Calculated properties

DD-r2SCAN gives the point defect Re_Hf in monoclinic hafnium oxide (spin-polarized, total moment 3 μB at charge state 0 and 2 μB at charge state -1) (remark: such values missed their lab check) a relaxation energy (charge 0, from the geometry of charge -1) of 0.89 eV, a Huang Rhys factor (charge 0, from the geometry of charge -1) of 16, an effective phonon energy (charge 0, along the 0/-1 configuration coordinate) of 48 meV, a relaxation energy (charge -1, from the geometry of charge 0) of 0.85 eV, a Huang Rhys factor (charge -1, from the geometry of charge 0) of 16 and an effective phonon energy (charge -1, along the 0/-1 configuration coordinate) of 45 meV.

HSE06-D3(BJ)//r2SCAN+rVV10 predicts that the reaction Ru(tmm)(CO)3 → Ru(tmm)(CO)2* + CO (Ru(tmm)(CO)3 = tricarbonyl(trimethylenemethane)ruthenium) at a full inhibitor layer of trimethoxy(phenyl)silane (bound by SiPh(OMe)3 + H* → SiC8H11O2* + CH4O; 2.1 per nm²), less one molecule per cell, on amorphous SiO2 with 4.1 OH/nm² (simulation cell cross-section 1.45 nm²) (remark: not checked against measurements; one patch of a glass that a learned potential made; the reference layer relaxed to a lower form; the slab has a lower form) has a reaction energy (from the separated reactants to the adsorbed products) of 0.55 eV and a reaction energy (from the separated reactants to the separated products) of 0.68 eV.

r²SCAN gives an O atom (bonded to 2 In, 1 Ga and 1 Zn; 2.86 Å from the defect) at interstitial H (charge +1; as a hydroxyl; nearest metals In at 2.5 Å, In at 2.7 Å, Ga at 2.7 Å, Ga at 2.9 Å and In at 3.1 Å) in amorphous InGaZnO4 (remark: such values missed their lab check; a learned potential made the glass) a quadrupole coupling C_Q of ¹⁷O of 2.54 MHz and a field-gradient asymmetry η of 0.49.

r²SCAN predicts that h-BN-like AlN with 8.33% B substitution on the cation sublattice, layers constrained to be planar (epitaxial constraint: wurtzite-phase (0001), biaxial strain 0%, single quasirandom configuration, Al44B4N48) (remark: not checked against measurements) has an energy relative to the wurtzite film of 400.1 meV per formula unit.

r2SCAN+rVV10//rev-vdW-DF2 gives the reaction RuF* + H* → Ru* + HF* on Ru(0001) (remark: the same calculation in rev-vdW-DF2 missed its lab check; the saddle is only one stage's, and another may be higher; DFT didn't follow the whole path) an activation barrier from the separately adsorbed reactants of 1.70 eV.

rev-vdW-DF2 gives the band of the rock of CH2 bonded to C and Si (mixed with the symmetric Si-O stretch of O bonded to C and Si; 2 modes per cell) at the reacting site after the step Si-H* + Si(nPr)(OMe)3 → Si-Si(nPr)(OMe)2* + MeOH on H-passivated Si(100)-2×1 surface made up of H–Si–Si–H dimers (supercell cross-section 1.2 nm²) (remark: not checked against measurements; the product may have lower forms) an infrared intensity (per cell, field normal to the surface) of 30 km/mol.